DFT results

crystal; symmetry; system; functional; remark; result
AlGaNSb; P3m1, no. 156; -; LDA; -; density of states within about 0.2 eV of the Fermi energy 0.374 states/eV per atom
bcc tantalum; -; +3% biaxial strain parallel to (110); LDA; -; "density of states within about 0.2 eV of the Fermi energy 1.472 states/eV per atom; Fermi velocity averaged over the Fermi surface 5.502 10⁵ m/s"
Sn2CGe; P-4m2, no. 115; -; PBEsol; -; density of states within about 0.2 eV of the Fermi energy 0.109 states/eV per atom
TiHfSi4; Amm2, no. 38; +3% biaxial (001) strain at constant perpendicular cell length; WC; -; density of states within about 0.2 eV of the Fermi energy 0.290 states/eV per atom
AuCuGe2; P-3m1; +2% biaxial strain in the (10-10) plane, other dimensions held; vdW-DF-cx; -; "density of states within about 0.2 eV of the Fermi energy 0.372 states/eV per atom; Fermi velocity averaged over the Fermi surface 9.748 10⁵ m/s"
MoRuCN; P-6m2, no. 187; -; PW91; -; density of states within about 0.2 eV of the Fermi energy 0.693 states/eV per atom
HgRh2Li4Si; R3m, no. 160; -; r²SCAN; -; density of states within about 0.2 eV of the Fermi energy 0.360 states/eV per atom
strontium subnitride (Sr2N); R-3m, no. 166; +1% [0001] uniaxial strain, lateral dimensions fixed; PBE; -; "density of states within about 0.2 eV of the Fermi energy 0.320 states/eV per atom; Fermi velocity averaged over the Fermi surface 4.672 10⁵ m/s; elastic strain energy 0.392 meV/atom; uniaxial stress (tension positive) 0.413 GPa"
cubic Laves phase Co2Nb; -; -1.5% biaxial strain parallel to (001); PBE; -; "density of states within about 0.2 eV of the Fermi energy 1.602 states/eV per atom; maximum site-projected spin moment 0.002 μB; elastic strain energy 7.137 meV/atom; mean in-plane stress (negative in compression) -5.872 GPa"
Mg3YSi2; P6/mmm, no. 191; pressure: 1 GPa; r²SCAN; -; density of states within about 0.2 eV of the Fermi energy 0.419 states/eV per atom
Si3GeSn2; Imm2, no. 44; -1.6% uniaxial strain parallel to [001]; PBEsol; -; "density of states within about 0.2 eV of the Fermi energy 0.085 states/eV per atom; elastic strain energy 1.490 meV/atom; uniaxial stress (tension positive) -1.189 GPa"
SiIn; I-4m2, no. 119; -; LDA; -; "density of states within about 0.2 eV of the Fermi energy 0.449 states/eV per atom; Fermi velocity averaged over the Fermi surface 10.88 10⁵ m/s"
Li2FeNiO4; I-4m2; -; PBEsol; doubtful; density of states within about 0.2 eV of the Fermi energy 0.607 states/eV per atom
PdCs2F4; I4/mmm, no. 139; lattice parameters set to Cs2CuF4 values; PBE; -; density of states within about 0.2 eV of the Fermi energy 0.262 states/eV per atom
HfTi2N2O; I4mm; -4.5% biaxial strain in the (001) plane; PBEsol; -; density of states within about 0.2 eV of the Fermi energy 0.343 states/eV per atom
Re2Se3Te; P3m1, no. 156; lattice parameters set to W2Se3Te values; LDA; -; "density of states within about 0.2 eV of the Fermi energy 0.860 states/eV per atom; maximum site-projected spin moment 0.000 μB"